With DFT-PBEsol, we obtain for orthorhombic BiNbO₄ (bismuth niobate) in Cmcm, orthorhombic a mean electron mass of 0.79 m_e. Calculations on PtCoO2 in R-3m (+1.12% shear strain between [1-100] and [0001]) with DFT-PBEsol yield a density of states within about 0.2 eV of the Fermi level of 0.176 states/eV per atom, a mean Fermi velocity of 6.267 10⁵ m/s, an energy relative to the unstrained cell of 0.334 meV/atom and a shear stress of 0.947 GPa. Calculations on C7H6FN3O4S2 in P1 with r2SCAN+D3(BJ)-ATM yield a volume of 11.1 Å³/atom. Calculations on rhombohedral HgInPS in R3m, rhombohedral (lattice parameters set to HgInPSe values) with DFT-r2SCAN yield a bulk modulus of 47 GPa.